Calculated properties

crystal	symmetry	system	functional	remark	result
monoclinic zirconium oxide	P2₁/c	N_O–F_O center, lowest-energy structure taken separately for each charge	HSEsol	the pair may not be bound; the supercell may bias an open shell's anisotropy; not checked against measurements	change in formation energy per unit tensile biaxial strain in the (001) plane for charge state +3 with the Fermi level at the valence band maximum -19 meV/%; strain sensitivity of the charged-state formation energy at the VBM, q = +3, uniaxial tensile stress along [100], signed per unit tensile strain 58 meV/%
HZO	Pc	Ti_Hf center, atomically ordered alloy, global-minimum geometry for each charge state q	HSE06 hybrid DFT	the supercell may bias an open shell's anisotropy; not checked against measurements	change in formation energy per unit tensile biaxial strain in the (001) plane for charge state -2 with the Fermi level at the valence band maximum -43 meV/%; strain sensitivity of the charged-state formation energy at the VBM, q = -2, uniaxial tensile stress along [100], signed per unit tensile strain 37 meV/%
alpha-aluminium oxide	R3̄c	Cuᵢ–N_O center, lowest-energy structure taken separately for each charge	HSE06 hybrid DFT	the supercell may bias an open shell's anisotropy; not checked against measurements	change in formation energy per unit tensile biaxial strain in the (001) plane for charge state +2 with the Fermi level at the valence band maximum 4 meV/%; strain derivative of the defect formation energy for uniaxial stress along [100] (tensile strain positive), charge state +2, E_F at the VBM, minimum over defect orientations -3 meV/%; strain coefficient of the formation energy (tension positive) for uniaxial loading along [100] with free lateral relaxation, most positive over orientations, charge +2, Fermi level at E_V 9 meV/%
bixbyite yttrium(III) oxide	-	Si_Y center, lowest-energy structure taken separately for each charge	r2SCAN meta-GGA	the supercell may bias an open shell's anisotropy; not checked against measurements	lowest (most negative or least positive) strain derivative of the formation energy among defect orientations, (001) biaxial tension, charge state +2, Fermi level at the valence band maximum 51 meV/%; max. slope of formation energy vs. (001) biaxial tensile strain across orientational variants of the defect, q = +2, E_F = VBM 135 meV/%; strain derivative of the defect formation energy for uniaxial stress along [110] (tensile strain positive), charge state +2, E_F at the VBM, minimum over defect orientations 11 meV/%; strain coefficient of the formation energy (tension positive) for uniaxial loading along [110] with free lateral relaxation, most positive over orientations, charge +2, Fermi level at E_V 82 meV/%
β-Ga2O3	C2/m	Ti on Ga's site next to interstitial O, in its lowest form at each charge	DD-r²SCAN	the pair may not be bound; the supercell may bias an open shell's anisotropy; not checked against measurements	change in formation energy per unit tensile biaxial strain in the (001) plane for charge state +2 with the Fermi level at the valence band maximum -126 meV/%; strain sensitivity of the charged-state formation energy at the VBM, q = +2, uniaxial tensile stress along [100], signed per unit tensile strain -7 meV/%
cubic indium sesquioxide	-	Bi_In center, lowest-energy structure taken separately for each charge	DD-r²SCAN	the supercell may bias an open shell's anisotropy; not checked against measurements	lowest (most negative or least positive) strain derivative of the formation energy among defect orientations, (001) biaxial tension, charge state +1, Fermi level at the valence band maximum -71 meV/%; max. slope of formation energy vs. (001) biaxial tensile strain across orientational variants of the defect, q = +1, E_F = VBM -68 meV/%; strain derivative of the defect formation energy for uniaxial stress along [110] (tensile strain positive), charge state +1, E_F at the VBM, minimum over defect orientations -29 meV/%; strain coefficient of the formation energy (tension positive) for uniaxial loading along [110] with free lateral relaxation, most positive over orientations, charge +1, Fermi level at E_V -17 meV/%
dicopper oxide	Pn3̄m	V_Cu–V_Cu center, lowest-energy structure taken separately for each charge	HSEsol	the supercell may bias an open shell's anisotropy; not checked against measurements	min. slope of formation energy vs. (001) biaxial tensile strain across orientational variants of the defect, charge 0 28 meV/%; upper bound over defect orientations of the formation energy change per unit tensile biaxial strain in the (001) plane, defect charge 0 45 meV/%; strain derivative of the defect formation energy for uniaxial stress along [110] (tensile strain positive), charge state 0, minimum over defect orientations -3 meV/%; rate of change of the formation energy with uniaxial-stress tensile strain along [110], q = 0, highest value over orientations 30 meV/%
rutile stannic oxide	P4₂/mnm	Cu_Sn center, lowest-energy structure taken separately for each charge	DD-r²SCAN	the supercell may bias an open shell's anisotropy; not checked against measurements	change in formation energy per unit tensile biaxial strain in the (001) plane for charge state +1 with the Fermi level at the valence band maximum 9 meV/%; strain sensitivity of the charged-state formation energy at the VBM, q = +1, uniaxial tensile stress along [100], signed per unit tensile strain 2 meV/%
alpha-quartz silicon dioxide	P3₂21	Fᵢ–As_Si center, lowest-energy structure taken separately for each charge	HSE06 hybrid DFT	the supercell may bias an open shell's anisotropy; not checked against measurements	change in formation energy per unit tensile biaxial strain in the (001) plane for charge state +1 with the Fermi level at the valence band maximum -13 meV/%; strain derivative of the defect formation energy for uniaxial stress along [100] (tensile strain positive), charge state +1, E_F at the VBM, minimum over defect orientations -25 meV/%; strain coefficient of the formation energy (tension positive) for uniaxial loading along [100] with free lateral relaxation, most positive over orientations, charge +1, Fermi level at E_V 8 meV/%
monoclinic HfO2	P21/c	W on Hf's site next to interstitial O, in its lowest form at each charge	DD-r²SCAN	the supercell may bias an open shell's anisotropy; not checked against measurements	change in formation energy per unit tensile biaxial strain in the (001) plane for charge state -1 with the Fermi level at the valence band maximum 147 meV/%; strain sensitivity of the charged-state formation energy at the VBM, q = -1, uniaxial tensile stress along [100], signed per unit tensile strain 58 meV/%
sinoite (disilicon dinitride oxide)	-	Co_Si center, lowest-energy structure taken separately for each charge	DD-r²SCAN	the supercell may bias an open shell's anisotropy; not checked against measurements	change in formation energy per unit tensile biaxial strain in the (001) plane for charge state -2 with the Fermi level at the valence band maximum -254 meV/%; strain sensitivity of the charged-state formation energy at the VBM, q = -2, uniaxial tensile stress along [100], signed per unit tensile strain -142 meV/%
β-silicon nitride	P6₃/m	Cᵢ center, lowest-energy structure taken separately for each charge	r2SCAN meta-GGA	the supercell may bias an open shell's anisotropy; not checked against measurements	change in formation energy per unit tensile biaxial strain in the (001) plane for charge state -1 with the Fermi level at the valence band maximum -40 meV/%; strain derivative of the defect formation energy for uniaxial stress along [100] (tensile strain positive), charge state -1, E_F at the VBM, minimum over defect orientations -47 meV/%; strain coefficient of the formation energy (tension positive) for uniaxial loading along [100] with free lateral relaxation, most positive over orientations, charge -1, Fermi level at E_V 25 meV/%